hybrid DFT (HSE06) gives In2Si2O7 (space group C2/m) (carriers: electrons) (remark: or more) a minimum same-k energy spacing from the lowest conduction band to the next near the conduction band minimum in HSE06 of 3 eV.
revTPSS predicts that CuZr2Mg (space group P4/mmm) has a V/N of 19.3 Å³/atom.
DFT (r2SCAN) gives iridium dissolved at low concentration in hexagonal yttrium disilicide an iridium heat of solution of -3.05 eV, an Ir dissolution enthalpy under solute-saturated conditions of -0.80 eV and an Ir solute misfit volume ΔV of -1.5 Å^3.
RPBE predicts that the (11-21) surface of PrNiIn (space group P-62m) (remark: on the PrNi side of (11−21), S next to Pr, H to Ni and Pr) has a dissociation barrier of adsorbed H2S (RPBE) of 0.03 eV and a H2S dissociation TS energy (RPBE) of -0.30 eV.
r²SCANh gives Al16Zn16O15N16S (space group Cm) a ΔEf of -1.66 eV/atom.
the study of a defect (r²SCAN, against HSE06's band edges) predicts that Fe_Zr in orthorhombic lead(II) zirconate has a defect formation energy E_f (EF at midgap, most favorable chemical potentials) of 0.14 eV.
DFT (r2SCAN) gives antimony dissolved at low concentration in TiZr2C3 (space group P-3m1) an antimony heat of solution of 3.37 eV, a Sb dissolution enthalpy under solute-saturated conditions of 4.01 eV and a Sb solute misfit volume ΔV of 20.9 Å^3.
r²SCAN+rVV10 predicts that Cd4Te3Se (space group P-43m) has a shear modulus of 14 GPa and an E of 37 GPa.
DFT (r2SCAN) gives NdSrBaSbO6 (space group F-43m) a ΔEf of -2.81 eV/atom.
DFT (r2SCAN) gives NbNi2Ir (space group Cmcm) a density of 12.81 g/cm^3, an E_hull (compound itself excluded from the hull) of -19 meV/atom, a cohesive energy of 6.13 eV/atom and a density of states at the Fermi level of 0.37 per eV per atom.
DFT (r2SCAN) predicts that Ag3Pd2Sr (space group P6/mmm) has a shear modulus of 37 GPa and an E of 97 GPa.
r²SCAN+rVV10 predicts that K3Rb3Se2S4 (space group P-62m) has a density of 2.75 g/cm^3, an E_hull (compound itself excluded from the hull) of 5 meV/atom and a cohesive energy of 3.03 eV/atom.